r²SCAN with HSE06 band edges run on Bi₄Cu₄S₉ (Pnma), point defect v(Cu), growth environment most conducive to this defect, lattice site 4c (0.31, 0.25, 0.66) (remark: further charges may be stable) finished: defect formation energy at the valence band maximum (q = -1) = 0.88 eV
r²SCAN with HSE06 band edges run on RuAsSe (P2₁), point defect N(Se), 2a site at x = 0.16, y = 0.37, z = 0.57, growth conditions giving the lowest defect formation energy (remark: further charges may be stable) finished: defect formation energy at the valence band maximum (q = -1) = 4.01 eV
HSE06 hybrid DFT run on wurtzite zinc(II) oxide (P6₃mc), vanadium substitutional on zinc (remark: further charges may be stable) finished: zero-phonon line (ZPL) for hole capture at q = +1 = 1.34 eV, relaxation energy for hole capture in charge state +1 = 1.00 eV, average phonon energy ⟨ħω⟩ for hole trapping at a defect of charge +1 = 74 meV, lower limit of the Huang-Rhys parameter for hole capture at q = +1 = 13.5, ΔEb (classical, nonradiative hole capture, q = +1) = 0.03 eV
r2SCAN meta-GGA run on Ga0.5Rh1.5O3 (R-3c), random alloy finished: V/N = 10.4 Å³ per atom
r2SCAN meta-GGA run on EuMoO₄F(010) slab (P2₁/c), terminated by O over O finished: isotropic part of the surface stress tensor (positive for tension) = 0.5 N/m
r2SCAN meta-GGA run on Ca₅Zn₄(001) slab (C2/m), terminated by a half layer of Ca over CaZn finished: isotropic part of the surface stress tensor (positive for tension) = 0.7 N/m
HSE06 hybrid DFT run on NiPdF₆(101̄1) slab (R3̄), terminated by a half layer of Ni over F, from the bulk band edges finished: conduction band minimum below the vacuum level = 7.25 eV
r²SCAN with HSE06 band edges run on Ca₂ThSi₈O₂₀ (I422), point defect P(Si) finished: transition level (+1/-1) above Ev = 5.06 eV, transition level (+1/-1) below Ec = 1.74 eV
r²SCAN+rVV10 with HSE06 band edges run on Mg₂P₂Se₆ (R3̄), point defect N(Se), under the most favorable growth conditions for the defect finished: defect formation energy at the valence band maximum (q = 0) = 3.01 eV, defect formation energy at the valence band maximum (q = -1) = 3.10 eV
r²SCAN+U run on Sr₂MnGe₂O₇ melilite(110) slab, terminated by Sr over 2 O, from the bulk band edges finished: ionisation energy = 4.51 eV
r²SCAN+rVV10 run on Ag2ZnI4 (Pmn21), (110) surface, ending in I over AgI finished: specific surface energy = 0.20 J m⁻²
r2SCAN meta-GGA run on BaMg₂Ge₂ (I4/mmm), isolated Ta solute atom (remark: it replaces Mg) finished: solution energy E_sol at solute saturation = 1.04 eV, volume change = -4.4 Å³ per solute atom
r²SCAN+rVV10 with HSE06 band edges run on chalcopyrite InAlAs₂ (I4̄2d), point defect v(In) (remark: further charges may be stable) finished: transition level (+1/-2) above Ev = 0.68 eV, transition level (+1/-2) below Ec = 0.96 eV, triple acceptor level (-2/-3) above Ev = 1.15 eV, triple acceptor level (-2/-3) below Ec = 0.49 eV
r²SCAN with HSE06 band edges run on tricadmium silicate (P4/nmm), point defect Al(Si), under the most favorable growth conditions for the defect (remark: further charges may be stable) finished: defect formation energy at the valence band maximum (q = -1) = 2.64 eV
r2SCAN meta-GGA run on Sr₃Ga₃Ge₂SbO₁₄ (P321), point defect v(Ge)×, Ge-rich growth conditions finished: E_form = 9.11 eV
r2SCAN meta-GGA run on Ca₃Tl(110) slab (Fm3̄m), terminated by Ca₃Tl over Ca₃Tl finished: electron work function = 2.98 eV
HSE06 hybrid DFT run on baddeleyite (zirconium dioxide), v(O)-N(O) (remark: the host may rearrange around N_O–v_O(+7); N_O–v_O(+7) may not be converged; shallow levels aren't counted) finished: most positive stable net charge = 7 e
PBE0 run on rhombohedral LaAlO3 (R-3c), Mg on Al's site next to Mg on Al's site finished: binding energy of the complex ((Mg(Al)-Mg(Al))′′ from Mg(Al)′ + Mg(Al)′, energy released on pairing) = -0.27 eV
r²SCAN with HSE06 band edges run on alpha-AgSbS2 (C2/c), Sb on Ag's site, site 4e at 0 0.49 0.25, in the growth that favours it most finished: formation energy for EF in the middle of the band gap = 1.28 eV
HSE06 hybrid DFT run on BaSrNb4O12 (P4/mmm), (100) surface, ending in half a plane of O over SrNb2O2, from the bulk band edges finished: ionisation energy = 8.08 eV
r²SCAN+rVV10 run on Zr₂TiSe₆ (C2/m) finished: exfoliation energy = 19.7 meV Å⁻², exfoliation energy E_exf = 78 meV per atom, exfoliation energy for a more favorable stacking order = 19.9 meV Å⁻², monolayer ionization potential = 5.75 eV
r2SCAN meta-GGA run on Ba₂Sn₃O₈(110) slab (C2/m), terminated by O over O and Ba, from the bulk band edges finished: ionisation energy = 5.40 eV
r²SCAN with HSE06 band edges run on inverse spinel magnesium gallate (Imma), point defect F(O), Wyck. 8h, x/a = 0, y/b = 0.01, z/c = 0.24, allowed chemical potentials that minimize the defect's E_f finished: formation energy for EF in the middle of the band gap = -0.40 eV
r²SCAN+rVV10 run on La₄RuN (C2/m) finished: single-layer thickness (outermost atoms, center to center) = 2.99 Å, repeat distance per layer in the bulk = 6.42 Å, minimum interlayer atom–atom distance = 4.19 Å